Within r²SCAN+rVV10, a (10-14) slab of SrCdS2 (strontium cadmium sulfide) [R-3m, #166] is found to have a surface formation energy of 0.5 J m-2.
Within DFT (r2SCAN), a (210) slab of Ba2CaWO6 (barium calcium tungsten oxide) [Fm-3m, #225] is found to have a surface formation energy of 1.2 J m-2.
Within DFT (r2SCAN), the (331) surface of Hf3GeSi5 [Cmcm] is found to have a surface formation energy of 1.5 J m-2.
A (211) slab of CaCd3S4 (calcium cadmium sulfide) [Pm-3m, #221] was studied in DFT (r2SCAN), where its surface formation energy equals 0.7 J m-2.
A (101) slab of Au3CuY3CaSi4 [Cmcm, #63] was studied in DFT (r2SCAN), where its surface formation energy equals 1.2 J m-2.
Within DFT (r2SCAN), the (103) surface of ScTiRu4AlSi [P4/mmm] is found to have a surface formation energy of 2.5 J m-2.
The (001) surface of Ag2BiCl2F3 [P-1] was studied in DFT (r2SCAN), where its surface formation energy equals 0.2 J m-2.
A (11-1) slab of Na2SnS3 (sodium tin sulfide) [C2/m, #12] was studied in r²SCAN+rVV10, where its surface formation energy equals 0.6 J m-2.
The (0001) surface of BiNb2S4 [R-3m] was studied in optB88-vdW, where its surface formation energy equals 0.2 J m-2.
The (105) surface of TiWFe4BeSi [I41md] (no spin) was studied in DFT (r2SCAN) (remark: may be polar), where its surface formation energy equals 3.6 J m-2.
A (021) slab of NbV5C3 (niobium vanadium carbide) [C2/m, #12] was studied in DFT (r2SCAN), where its surface formation energy equals 3.0 J m-2.
The (0001) surface of Ni3Ga3Pb [P-3m1] (no spin) was studied in DFT (r2SCAN), where its surface formation energy equals 0.1 J m-2.
Within DFT (PBEsol), the (102) surface of Ti5Ga2 [P21/m] is found to have a surface formation energy of 2.1 J m-2.
A (100) slab of Y5Ge4Se14 [P1, #1] was studied in r²SCAN+rVV10, where its surface formation energy equals 0.6 J m-2.
A (01-15) slab of Zr2Be2C3 (zirconium beryllium carbide) [R-3m, #166] was studied in DFT (r2SCAN), where its surface formation energy equals 1.5 J m-2.
A (110) slab of chalcopyrite Ga2AsP [I-42d, #122] was studied in DFT (r2SCAN), where its surface formation energy equals 0.8 J m-2.
A (0001) slab of Li2GeO6H6 [P-3, #147] was studied in r²SCAN+rVV10, where its surface formation energy equals 0.3 J m-2.
Within r²SCAN+rVV10, a (0001) slab of Zr6SiBr12 [R-3, #148] is found to have a surface formation energy of 0.3 J m-2.
A (210) slab of CsCl-type CoZr was studied in DFT (r2SCAN), where its surface formation energy equals 2.3 J m-2.
A (102) slab of intermetallic ErScNi [Pm, #6] (spin-unpolarized) was studied in DFT (r2SCAN), where its surface formation energy equals 1.3 J m-2.
Within r²SCAN+rVV10, the (100) surface of Tl2WO4 [C2/m] is found to have a surface formation energy of 0.2 J m-2.
Within DFT (r2SCAN), the (102) surface of LaNi2SbP [P4/nmm] (no spin) is found to have a surface formation energy of 1.0 J m-2.
The (210) surface of NaDyTi2O6 [Pmn21] was studied in DFT (r2SCAN), where its surface formation energy equals 1.2 J m-2.
A (-111) slab of Zn8Se8O33 [P1, #1] was studied in DFT (r2SCAN), where its surface formation energy equals 0.4 J m-2.
Within r²SCAN+rVV10, the (0001) surface of Sb2SeS2 [R-3m] is found to have a surface formation energy of 0.1 J m-2.
Within DFT (r2SCAN), a (11-21) slab of intermetallic Ti2Be3Ga [P63/mmc, #194] is found to have a surface formation energy of 2.4 J m-2.
Within r²SCAN+rVV10, a (0001) slab of BaSb2Te4 [R-3m, #166] is found to have a surface formation energy of 0.2 J m-2.
A (30-32) slab of Mg3Se2S [P63/mmc, #194] was studied in DFT (r2SCAN), where its surface formation energy equals 0.7 J m-2.
The (001) surface of BeZr4Ta2Br12 [P-1] was studied in r²SCAN+rVV10, where its surface formation energy equals 0.2 J m-2.
Within DFT (r2SCAN), a (112) slab of BaLa4Si3 (barium lanthanum silicide) [I4/mcm, #140] is found to have a surface formation energy of 0.8 J m-2.
The (201) surface of Ti2Pd5 [C2/c] was studied in DFT (r2SCAN), where its surface formation energy equals 1.7 J m-2.
Within DFT (r2SCAN), a (10-1) slab of Si17O6N14 [P21, #4] is found to have a surface formation energy of 2.1 J m-2.